YCuSb2 (P4/nmm) / r2SCAN / Y 4d partial density of states at the Fermi level per eV per Y atom 0.25 / Cu 3d partial density of states at the Fermi level per eV per Cu atom 0.10 / Sb 5s partial density of states at the Fermi level per eV per Sb atom 0.029 / Sb 5p partial density of states at the Fermi level per eV per Sb atom 0.37
Ti2NiPd (Pmm2) / r2SCAN / Ti 3d partial density of states at the Fermi level per eV per Ti atom 1.21 / Ni 3d partial density of states at the Fermi level per eV per Ni atom 0.54 / Pd 4d partial density of states at the Fermi level per eV per Pd atom 0.20
MoCrPd6 (P4/mmm) / r2SCAN / Mo 4d partial density of states at the Fermi level per eV per Mo atom 0.90 / Cr 3d partial density of states at the Fermi level per eV per Cr atom 0.75 / Pd 4d partial density of states at the Fermi level per eV per Pd atom 0.19
SrBe13 (Fm-3c) / r2SCAN / Sr 4d partial density of states at the Fermi level per eV per Sr atom 0.24
SrMgPdGa (R3m) / r2SCAN / Sr 4d partial density of states at the Fermi level per eV per Sr atom 0.35 / Pd 4d partial density of states at the Fermi level per eV per Pd atom 0.18 / Ga 4s partial density of states at the Fermi level per eV per Ga atom 0.042 / Ga 4p partial density of states at the Fermi level per eV per Ga atom 0.89
La3Zn3Al8 (Immm) / r2SCAN / La 5d partial density of states at the Fermi level per eV per La atom 0.78 / La 4f partial density of states at the Fermi level per eV per La atom 0.080 / Zn 3d partial density of states at the Fermi level per eV per Zn atom 0.017 / Al 3p partial density of states at the Fermi level per eV per Al atom 0.22
Th6Cd7 (Pbam) / r2SCAN / Th 6d partial density of states at the Fermi level per eV per Th atom 0.95 / Th 5f partial density of states at the Fermi level per eV per Th atom 0.25 / Cd 4d partial density of states at the Fermi level per eV per Cd atom 0.013
VRuAs (P-62m) / r2SCAN / V 3d partial density of states at the Fermi level per eV per V atom 0.96 / Ru 4d partial density of states at the Fermi level per eV per Ru atom 0.52 / As 4s partial density of states at the Fermi level per eV per As atom 0.013 / As 4p partial density of states at the Fermi level per eV per As atom 0.092